First-principles data

| formula | symmetry | functional | isotropic shear modulus μ (Hill approximation) [GPa] | VRH Young's modulus [GPa] | elastic modulus C11 [GPa] | elastic modulus C12 [GPa] | elastic modulus C13 [GPa] | elastic modulus C33 [GPa] |
|---|---|---|---|---|---|---|---|---|
| hexagonal AlCu₂Zr | P6₃/mmc, No. 194 | MACE-MPA-0 (machine-learned potential) | 61.39 | 158.9 | 210.7 | 97.28 | 79.63 | 224.2 |